First-principles data

At the DFT-PBEsol level, neutral Co_Sn in Zr6CoSn2 [P-62m, hexagonal] (27-atom cell, chemical potentials of the pure elements) shows a formation energy of 1.85 eV.